Computed values

compound & space group & case & theory & remark & density of states within about 0.4 eV of the Fermi level [states/eV per atom] & spin polarisation near the Fermi level [%] \\
\hline
MoCoSi & #216 & substitutional aluminum on the silicon site (Al_{Si}), 25% Al & LAK & doubtful: the average over energy may be far from the value at the Fermi level itself, and can even change the other way & 0.692 & 78.61 \\